DFT results

Compound  Space group  Method  net magnetic moment μ [μ_B/atom]
tetragonal SiO2  I-42d  PBE0  0.0